Simulation summary

crystal	symmetry	system	method	κ$_{ph}$ ∥ a [W/(m·K)]	lattice contribution to the b-axis thermal conductivity [W/(m·K)]	lattice thermal conductivity along the c axis [W/(m·K)]
SrVTeO₆	P312, #149	evaluated at temperature T = 300 K	DFT (r2SCAN)	3.6	3.6	2.5